Task: estimate the HISS result for Bi substituting for Ir in NiAs-type IrSn (P63/mmc) (16.7% Bi).
Answer: DOS near E_F (about ±0.4 eV) 0.339 states/eV per atom